First-principles data

Within rev-vdW-DF2//r2SCAN+rVV10, the removal of one surface atom as WCl4(g) on initially bare W(110), after adsorbing 4.7 Cl per nm² (0.85 nm² cell) (remark: not checked against measurements; an upper bound) is found to have a removal energy (at the easiest site found, with any ligands taken from the surface) of 9.87 eV.
The removal of one surface atom as HfCl4(g) on hydroxylated m-HfO2 (001) surface, bridging OH density 7.6 nm⁻², following replacement of 5.7 OH nm⁻² by Cl (1.05 nm² cell) was studied in HSE06//r2SCAN+rVV10 (remark: not checked against measurements; an upper bound), where its removal energy (at the easiest site found, with any ligands taken from the surface) equals 2.56 eV.
The removal of one surface atom as MgF2(g) on hydroxylated MgO(111) with 13.1 bridging OH/nm², plus 8.7 adsorbed HF/nm² (0.92 nm² cell) was studied in RPBE//r2SCAN+rVV10 (remark: not checked against measurements; a rebuilt layer, which a real surface needn't reach; an upper bound), where its removal energy (at the easiest site found, with any ligands taken from the surface) equals 5.35 eV.
Within HSE06//r2SCAN+rVV10, the removal of one surface atom as GeI(g) on germanium (111), monolayer hydrogen-terminated (one H per top Ge atom), after 0.8 H per nm² are replaced by iodine (1.25 nm² cell) (remark: not checked against measurements; an upper bound) is found to have a removal energy (at the easiest site found, with any ligands taken from the surface) of 4.85 eV.
The removal of one surface atom as SiBr2(g) on (2×1) Si(100) with H on every dimer atom, one each, after 3.4 nm⁻² of the H is displaced by Br (1.18 nm² cell) was studied in rev-vdW-DF2//r2SCAN+rVV10 (remark: not checked against measurements; an upper bound), where its removal energy (at the easiest site found, with any ligands taken from the surface) equals 5.43 eV.
Within rev-vdW-DF2//r2SCAN+rVV10, the removal of one surface atom as H2O(g) on initially bare monoclinic ZrO2(-111), after adsorbing 1.5 HCl per nm² (1.33 nm² cell) (remark: not checked against measurements; an upper bound) is found to have a removal energy (at the easiest site found, with any ligands taken from the surface) of 2.26 eV.
Within rev-vdW-DF2//r2SCAN+rVV10, the removal of one surface atom as TiBr4(g) on previously adsorbate-free (110) face of rutile-structure TiO2 loaded with 3.5 HBr per square nanometer (1.15 nm² cell) (remark: not checked against measurements; an upper bound; sensitive to the slab's thickness) is found to have a removal energy (at the easiest site found, with any ligands taken from the surface) of 4.17 eV.
Within rev-vdW-DF2//r2SCAN+rVV10, the removal of one surface atom as GeH(g) on initially bare Si0.5Ge0.5(100), with buckled dimers (p(2×2)), after adsorbing 1.6 HCl per nm² (1.23 nm² cell) (remark: not checked against measurements; an upper bound; one random arrangement of the alloy) is found to have a removal energy (at the easiest site found, with any ligands taken from the surface) of 5.67 eV.
Within RPBE//r2SCAN+rVV10, the removal of one surface atom as ZnF2(g) on hydroxylated wurtzite ZnO(0001) with 5.6 nm⁻² bridging OH, dosed to an adsorbed HF coverage of 5.5 nm⁻² (1.08 nm² cell) (remark: not checked against measurements; a rebuilt layer, which a real surface needn't reach; an upper bound; the polar slab has an unscreened field) is found to have a removal energy (at the easiest site found, with any ligands taken from the surface) of 2.73 eV.
The removal of one surface atom as TiF4(g) on TiN(111), with a full layer of O in the places of the next N, after adsorbing 19.4 F per nm² (0.93 nm² cell) was studied in r2SCAN+rVV10 (remark: not checked against measurements; a rebuilt layer, which a real surface needn't reach; an upper bound), where its removal energy (at the easiest site found, with any ligands taken from the surface) equals 1.54 eV.
The removal of one surface atom as GaBr3(g) on originally adsorbate-free amorphous InGaZnO4 following an uptake of 3.4 HBr per nm² (1.16 nm² cell) was studied in r2SCAN+rVV10 (remark: not checked against measurements; a rebuilt layer, which a real surface needn't reach; an upper bound; one patch of a glass that a learned potential made), where its removal energy (at the easiest site found, with any ligands taken from the surface) equals 5.48 eV.
Within r2SCAN+rVV10, the removal of one surface atom as In(g) on initially clean InP(110) after adsorption of 5.4 F atoms per nm² (1.47 nm² cell) (remark: not checked against measurements; a rebuilt layer, which a real surface needn't reach; an upper bound) is found to have a removal energy (at the easiest site found, with any ligands taken from the surface) of 5.56 eV.
The removal of one surface atom as H2O(g) on rearranged form of amorphous SiO2 with OH, after adsorbing 1.4 HF per nm² (1.45 nm² cell) was studied in HSE06//r2SCAN+rVV10 (remark: not checked against measurements; a rebuilt layer, which a real surface needn't reach; an upper bound; one patch of a glass that a learned potential made), where its removal energy (at the easiest site found, with any ligands taken from the surface) equals 0.69 eV.
The removal of one surface atom as RuBr4(g) on Br-adsorbed Ru(0001) (θ = 7.9 Br/nm², initially adsorbate-free surface) (0.76 nm² cell) was studied in RPBE//r2SCAN+rVV10 (remark: not checked against measurements; an upper bound), where its removal energy (at the easiest site found, with any ligands taken from the surface) equals 4.89 eV.
The removal of one surface atom as Pt(g) on clean Pt(111) surface (0.80 nm² cell) was studied in rev-vdW-DF2//r2SCAN+rVV10 (remark: not checked against measurements; an upper bound; r2SCAN+rVV10's magnetism here may be an artefact), where its removal energy (at the easiest site found, with any ligands taken from the surface) equals 7.03 eV.
The removal of one surface atom as Ni(g) on Cl-adsorbed Ni(111) (θ = 14.4 Cl/nm², initially adsorbate-free surface) (0.62 nm² cell) was studied in RPBE//r2SCAN+rVV10 (remark: not checked against measurements; a rebuilt layer, which a real surface needn't reach; an upper bound; its electronic state is in doubt), where its removal energy (at the easiest site found, with any ligands taken from the surface) equals 4.21 eV.
Within HSE06//r2SCAN+rVV10, the removal of one surface atom as CCl4(g) on 4H-SiC(0001), with one H on each top Si atom, after adsorbing 6.1 HCl per nm² (0.98 nm² cell) (remark: not checked against measurements; a rebuilt layer, which a real surface needn't reach; an upper bound; on the hexagonally stacked one of this polytype's two terraces) is found to have a removal energy (at the easiest site found, with any ligands taken from the surface) of 7.26 eV.
Within r2SCAN+rVV10, the removal of one surface atom as Al(g) on initially bare Al(110), after adsorbing 6.7 S per nm² (0.90 nm² cell) (remark: not checked against measurements; a rebuilt layer, which a real surface needn't reach; an upper bound) is found to have a removal energy (at the easiest site found, with any ligands taken from the surface) of 4.34 eV.
Within r2SCAN+rVV10, the removal of one surface atom as AlCl3(g) on AlN(10-10), with one OH on each top Al and one H on each top N, after adsorbing 4.3 HCl per nm² (0.93 nm² cell) (remark: not checked against measurements; a rebuilt layer, which a real surface needn't reach; an upper bound; the starting surface has a lower form) is found to have a removal energy (at the easiest site found, with any ligands taken from the surface) of 5.32 eV.
The removal of one surface atom as MoCl5(g) on monolayer MoS2 with 5.7 × 10¹⁴ cm⁻² of its sulfur atoms replaced by chlorine (1.40 nm² cell) was studied in r2SCAN+rVV10 (remark: not checked against measurements; a rebuilt layer, which a real surface needn't reach; an upper bound), where its removal energy (at the easiest site found, with any ligands taken from the surface) equals 12.15 eV.
The removal of one surface atom as Cu(g) on N-adsorbed Cu(111) (θ = 13.7 N/nm², initially adsorbate-free surface) (0.66 nm² cell) was studied in r2SCAN+rVV10 (remark: not checked against measurements; a rebuilt layer, which a real surface needn't reach; an upper bound), where its removal energy (at the easiest site found, with any ligands taken from the surface) equals 4.18 eV.
The removal of one surface atom as AlCl3(g) on initially clean amorphous Al2O3 with 7.2 O atoms per nm² each replaced by 2 Cl (1.11 nm² cell) was studied in r2SCAN+rVV10 (remark: not checked against measurements; a rebuilt layer, which a real surface needn't reach; an upper bound; one patch of a glass that a learned potential made), where its removal energy (at the easiest site found, with any ligands taken from the surface) equals 1.00 eV.
The removal of one surface atom as NiBr2(g) on initially bare NiAl(110), after adsorbing 8.7 Br per nm² (0.92 nm² cell) was studied in RPBE//r2SCAN+rVV10 (remark: not checked against measurements; an upper bound), where its removal energy (at the easiest site found, with any ligands taken from the surface) equals 2.37 eV.
Within r2SCAN+rVV10, the removal of one surface atom as H2O(g) on rearranged form of amorphous Ta2O5 with OH, after adsorbing 1.6 HF per nm² (1.27 nm² cell) (remark: not checked against measurements; an upper bound; one patch of a glass that a learned potential made) is found to have a removal energy (at the easiest site found, with any ligands taken from the surface) of 1.04 eV.
The removal of one surface atom as Ru(g) on initially clean RuAl(110) after adsorption of 16.0 Cl atoms per nm² (1.00 nm² cell) was studied in rev-vdW-DF2//r2SCAN+rVV10 (remark: not checked against measurements; a rebuilt layer, which a real surface needn't reach; an upper bound; r2SCAN+rVV10's magnetism here may be an artefact), where its removal energy (at the easiest site found, with any ligands taken from the surface) equals 7.07 eV.
The removal of one surface atom as YCl3(g) on initially clean bixbyite Y2O3(111) with 1.5 O atoms per nm² each replaced by 2 Cl (1.94 nm² cell) was studied in HSE06//r2SCAN+rVV10 (remark: not checked against measurements; an upper bound), where its removal energy (at the easiest site found, with any ligands taken from the surface) equals 7.35 eV.
Within r2SCAN+rVV10, the removal of one surface atom as PdCl2(g) on Cl-adsorbed Pd(110) (θ = 14.0 Cl/nm², initially adsorbate-free surface) (0.86 nm² cell) (remark: not checked against measurements; a rebuilt layer, which a real surface needn't reach; an upper bound; its electronic state is in doubt; r2SCAN+rVV10's magnetism here may be an artefact) is found to have a removal energy (at the easiest site found, with any ligands taken from the surface) of 3.96 eV.
Within rev-vdW-DF2//r2SCAN+rVV10, the removal of one surface atom as Mo(g) on F-adsorbed Mo(110) (θ = 4.8 F/nm², initially adsorbate-free surface) (0.84 nm² cell) (remark: not checked against measurements; an upper bound) is found to have a removal energy (at the easiest site found, with any ligands taken from the surface) of 6.87 eV.
Within rev-vdW-DF2//r2SCAN+rVV10, the removal of one surface atom as LaF3(g) on rearranged form of hydroxylated hexagonal La2O3(0001), with OH, after replacing 7.5 OH per nm² by F (1.20 nm² cell) (remark: not checked against measurements; an upper bound) is found to have a removal energy (at the easiest site found, with any ligands taken from the surface) of 6.22 eV.
The removal of one surface atom as TiCl(g) on rearranged form of bare C54-TiSi2(001), after adsorbing 5.1 Cl per nm² (1.57 nm² cell) was studied in RPBE//r2SCAN+rVV10 (remark: not checked against measurements; a rebuilt layer, which a real surface needn't reach; an upper bound), where its removal energy (at the easiest site found, with any ligands taken from the surface) equals 5.21 eV.
Within RPBE//r2SCAN+rVV10, the removal of one surface atom as H2O(g) on rearranged, otherwise clean β-Ga2O3(010) slab with HCl adsorbed at an areal density of 2.9 nm⁻² (1.37 nm² cell) (remark: not checked against measurements; an upper bound) is found to have a removal energy (at the easiest site found, with any ligands taken from the surface) of 1.53 eV.